Calculations on a near-interface N DB (backed by 2 Si) in the SiO₂/Si₃N₄ stack (4.4 angstroms inside the Si₃N₄ (amorphous) from interface 1) with HISS (remark: one site in one model; the glass itself may hold the carrier; the same calculation in HSE06 missed its lab check) yield a Fermi level above the amorphous Si₃N₄ VBM at which charge states +1 and 0 have equal formation energy of 0.43 eV.